We ran HSE06 with spin-orbit coupling where it matters, averaged at 300 K, over all directions on Ag2HgSiTe4 [I-42m, tetragonal] and found that its average effective mass of holes with the HSE06 hybrid functional is 0.47 mₑ.

When CdGaSbTe [R3m, rhombohedral] is calculated with HSE06 with spin-orbit coupling where it matters, averaged at 300 K, over all directions, the average effective mass of holes with the HSE06 hybrid functional is 0.23 mₑ.

When BaCu2S2 [Pnma, orthorhombic] is calculated with HSE06 with spin-orbit coupling where it matters, averaged at 300 K, over all directions, the average effective mass of holes with the HSE06 hybrid functional is 0.71 mₑ.

We ran HSE06 with spin-orbit coupling where it matters, averaged at 300 K, over all directions on AgGa2AsSe2 [I-4m2] and found that its average effective mass of holes with the HSE06 hybrid functional is 0.55 mₑ.

We ran HSE06 with spin-orbit coupling where it matters, averaged at 300 K, over all directions on Cu2SiTe2Se [Cmc21, orthorhombic] and found that its average effective mass of holes with the HSE06 hybrid functional is 0.72 mₑ.

We ran HSE06 with spin-orbit coupling where it matters, averaged at 300 K, over all directions on PbIn2S4 [C2/m, monoclinic] and found that its average effective mass of holes with the HSE06 hybrid functional is 0.39 mₑ.

When AgAsO3 [R-3] is calculated with HSE06 with spin-orbit coupling where it matters, averaged at 300 K, over all directions, the average effective mass of holes with the HSE06 hybrid functional is 1.68 mₑ.

We ran HSE06 with spin-orbit coupling where it matters, averaged at 300 K, over all directions on BaBe2N2 [I4/mcm, tetragonal] and found that its average effective mass of holes with the HSE06 hybrid functional is 2.18 mₑ.

We ran HSE06 with spin-orbit coupling where it matters, averaged at 300 K, over all directions on K2TaNiSe4 [C2/c] (carriers: holes) (remark: without spin-orbit coupling) and found that its average effective mass of holes with the HSE06 hybrid functional is 3.58 mₑ.

We ran HSE06 with spin-orbit coupling where it matters, averaged at 300 K, over all directions on HfZr2N4 [Pnma] (carriers: holes) and found that its average effective mass of holes with the HSE06 hybrid functional is 0.79 mₑ.

When wurtzite-stannite Cu2CdGeS4 [Pmn21] is calculated with HSE06 with spin-orbit coupling where it matters, averaged at 300 K, over all directions, the average effective mass of holes with the HSE06 hybrid functional is 0.96 mₑ.

When AgMgGaSe3 [C2221, orthorhombic] (carriers: holes) is calculated with HSE06 with spin-orbit coupling where it matters, averaged at 300 K, over all directions, the average effective mass of holes with the HSE06 hybrid functional is 1.14 mₑ.

We ran HSE06 with spin-orbit coupling where it matters, averaged at 300 K, over all directions on SrSnS3 [Pnma, orthorhombic] and found that its average effective mass of holes with the HSE06 hybrid functional is 0.94 mₑ.

When Cu2ZnSiTe2Se2 [C2] is calculated with HSE06 with spin-orbit coupling where it matters, averaged at 300 K, over all directions, the average effective mass of holes with the HSE06 hybrid functional is 0.50 mₑ.

When wurtz-stannite Cu2HgSiS4 is calculated with HSE06 with spin-orbit coupling where it matters, averaged at 300 K, over all directions, the average effective mass of holes with the HSE06 hybrid functional is 1.07 mₑ.

We ran HSE06 with spin-orbit coupling where it matters, averaged at 300 K, over all directions on AgCuGa2Te2Se2 [C2, monoclinic] and found that its average effective mass of holes with the HSE06 hybrid functional is 0.42 mₑ.

We ran HSE06 with spin-orbit coupling where it matters, averaged at 300 K, over all directions on Cu2ZnSiTe2S2 [C2] and found that its average effective mass of holes with the HSE06 hybrid functional is 0.69 mₑ.

We ran HSE06 with spin-orbit coupling where it matters, averaged at 300 K, over all directions on MgGa2SiN4 [I-42m, tetragonal] and found that its average effective mass of holes with the HSE06 hybrid functional is 1.16 mₑ.

When Ag2CdGeTe3Se [Cm] is calculated with HSE06 with spin-orbit coupling where it matters, averaged at 300 K, over all directions, the average effective mass of holes with the HSE06 hybrid functional is 0.37 mₑ.

When ZnHfN2 [P3m1, trigonal] is calculated with HSE06 with spin-orbit coupling where it matters, averaged at 300 K, over all directions, the average effective mass of holes with the HSE06 hybrid functional is 0.59 mₑ.

We ran HSE06 with spin-orbit coupling where it matters, averaged at 300 K, over all directions on HgZn2Te3 [Cc] and found that its average effective mass of holes with the HSE06 hybrid functional is 0.44 mₑ.

We ran HSE06 with spin-orbit coupling where it matters, averaged at 300 K, over all directions on CdIn2GeN4 [I-42m, tetragonal] and found that its average effective mass of holes with the HSE06 hybrid functional is 0.82 mₑ.

When CaHfN2 [R-3m, rhombohedral] (carriers: holes) is calculated with HSE06 with spin-orbit coupling where it matters, averaged at 300 K, over all directions, the average effective mass of holes with the HSE06 hybrid functional is 0.49 mₑ.

We ran HSE06 with spin-orbit coupling where it matters, averaged at 300 K, over all directions on SnGe7Te8 [R3m] and found that its average effective mass of holes with the HSE06 hybrid functional is 0.19 mₑ.